Within HSE06@PBE, the (11-20) facet of Zn3SSe2 in P3m1, no. 156 (t_film = 6.0 Å) is found to have an ionization potential of 6.55 eV.